Simulation summary

Q: What does GGA-PBEsol give for TiSiC2 (R3m) (+0.75% biaxial strain in the (0001) plane)?
A: The energy relative to the unstrained cell is 1.580 meV/atom and the mean in-plane stress, positive in tension is 2.952 GPa.

Task: estimate the GFN1-xTB (tight binding) result for Bi2Se (P-3m1) (+1% biaxial strain in the (10-10) plane) (remark: doubtful: the cells may differ in a second way, such as a distortion that only some of them made, so their differences needn't come from the stated change).
Answer: energy relative to the unstrained cell -21.19 meV/atom and mean in-plane stress, positive in tension 0.651 GPa

Task: estimate the SevenNet-0 (machine-learned potential) result for Mo₆SnS₈ Chevrel phase (+1.6% biaxial (101̄0) strain at constant perpendicular cell length).
Answer: energy relative to the unstrained cell 4.105 meV/atom and mean in-plane stress, positive in tension 2.050 GPa

Task: estimate the MACE-MPA-0 (machine-learned potential) result for Co₃Ni₂Si₁₀ (No. 12) (under uniaxial strain of +3% in the [010] direction, other dimensions fixed).
Answer: energy relative to the unstrained cell 10.06 meV/atom and uniaxial stress, positive in tension 7.802 GPa

Task: estimate the PET-MAD-S 1.6 (machine-learned potential) result for Mg₂Zn₃S₄Se (No. 160) (+4.5% (0001) biaxial strain).
Answer: energy relative to the unstrained cell 30.79 meV/atom and mean in-plane stress, positive in tension 4.820 GPa

Task: estimate the GGA-PBE result for W₅Mo (No. 65) (-2% strain applied along the [100] axis).
Answer: energy relative to the unstrained cell 8.010 meV/atom and uniaxial stress, positive in tension -8.197 GPa

Q: What does r²SCAN give for SrCeO₃ (strontium cerate) (No. 156) (+0.8% (0001) biaxial strain)?
A: The energy relative to the unstrained cell is 1.248 meV/atom and the mean in-plane stress, positive in tension is 1.862 GPa.

Q: What does MACE-MPA-0 (machine-learned potential) give for smithsonite (ZnCO3) (R-3c) (+0.75% biaxial strain in the (0001) plane)?
A: The energy relative to the unstrained cell is 0.871 meV/atom and the mean in-plane stress, positive in tension is 1.870 GPa.

Q: What does r²SCAN give for Rb₂SnO₂ (No. 19) (-1.5% (001) biaxial strain)?
A: The energy relative to the unstrained cell is 1.918 meV/atom and the mean in-plane stress, positive in tension is -0.872 GPa.

Q: What does revTPSS give for SrPbTi₂O₆ (No. 123) (+1.5% (001) biaxial strain)?
A: The energy relative to the unstrained cell is 5.404 meV/atom and the mean in-plane stress, positive in tension is 5.109 GPa.

Task: estimate the GGA-PBE result for ordered Sn₀.₁₂₅Si₀.₈₇₅ (No. 215) (-0.5% (001) biaxial strain).
Answer: energy relative to the unstrained cell 0.531 meV/atom and mean in-plane stress, positive in tension -0.738 GPa

Task: estimate the PET-OMat-S (machine-learned potential) result for Ni₃AuCu₂Sn₂ (No. 6) (+2.4% (001) biaxial strain).
Answer: energy relative to the unstrained cell 7.697 meV/atom and mean in-plane stress, positive in tension 3.569 GPa

Q: What does MACE-MPA-0+D3(BJ) (machine-learned potential) give for LaGaO3 (Imma) (-0.75% uniaxial strain along [001])?
A: The energy relative to the unstrained cell is 0.542 meV/atom and the uniaxial stress, positive in tension is -1.952 GPa.

Task: estimate the PBE+D3 result for In2Ga2PSb3 (Amm2) (+2.4% biaxial strain in the (001) plane).
Answer: energy relative to the unstrained cell 6.611 meV/atom and mean in-plane stress, positive in tension 1.525 GPa

Q: What does DFT-LDA give for Cd₂Zn₃S₃Se₂ (No. 160) (under uniaxial strain of +3% in the [0001] direction, other dimensions fixed)?
A: The energy relative to the unstrained cell is 7.786 meV/atom and the uniaxial stress, positive in tension is 3.664 GPa.

Q: What does MACE-MPA-0 (machine-learned potential) give for NbRu₃O₈ (No. 65) (-4.5% strain applied along the [100] axis)?
A: The energy relative to the unstrained cell is 16.16 meV/atom and the uniaxial stress, positive in tension is -10.76 GPa.

Task: estimate the CHGNet 0.3.0 (machine-learned potential) result for In4As3P (P-43m) (+2.25% uniaxial strain along [001]).
Answer: energy relative to the unstrained cell 0.200 meV/atom and uniaxial stress, positive in tension 0.213 GPa

Task: estimate the GGA-PBEsol result for thortveitite-type indium disilicate (-2% (001) biaxial strain).
Answer: energy relative to the unstrained cell 6.743 meV/atom and mean in-plane stress, positive in tension -4.320 GPa

Task: estimate the GGA-PBE result for HfSiO₄ (hafnium silicate) (No. 46) (-0.5% strain applied along the [100] axis).
Answer: energy relative to the unstrained cell 0.175 meV/atom and uniaxial stress, positive in tension -0.372 GPa

Q: What does MACE-MPA-0 (machine-learned potential) give for Pt₄PdNi₃Si₈ (No. 6) (-1.6% (001) biaxial strain)?
A: The energy relative to the unstrained cell is 5.410 meV/atom and the mean in-plane stress, positive in tension is -3.919 GPa.

Task: estimate the EAM (force field) result for TiTaCo₆ (No. 123) (+2% strain applied along the [100] axis).
Answer: energy relative to the unstrained cell 1.622 meV/atom and uniaxial stress, positive in tension 2.106 GPa

Task: estimate the PET-OMat-S (machine-learned potential) result for Fe₃SnSi (No. 160) (+1% (0001) biaxial strain).
Answer: energy relative to the unstrained cell 2.478 meV/atom and mean in-plane stress, positive in tension 2.669 GPa

Task: estimate the PET-OMat-S (machine-learned potential) result for Ga₃Al₂AsSb₄ (No. 44) (+6.75% [100]/[001] shear strain).
Answer: energy relative to the unstrained cell 15.41 meV/atom and shear stress 2.493 GPa

Task: estimate the DFT-LDA result for TaRu₃ (No. 221) (+1% strain applied along the [110] axis) (remark: doubtful: the k-mesh, or the interpolation on it, may be too coarse).
Answer: energy relative to the unstrained cell 1.518 meV/atom and uniaxial stress, positive in tension 3.878 GPa